DFT results

[DFT-r2SCAN] Cs2Hf4Sb4ON (P4/mmm): γ (most stable face and termination) = 0.13 J m⁻², work function of the most stable termination of the lowest-energy surface = 1.75 eV
[G0W0 from r2SCAN, with the vacuum from r2SCAN] La4Nd2O9 (C2/m), (20-1) surface (remark: 4f levels left out): EA (G0W0, most stable surface) = 1.17 eV, G₀W₀ ionization energy (IE) of the lowest-energy facet = 6.77 eV
[r2SCAN+rVV10] Rh3GaAs2 (Pnma): compression modulus = 181 GPa
[DFT-HSE06] Hf7Ni8Sn4Sb4 (I-4m2): calculated E_gap with SO coupling = 0.64 eV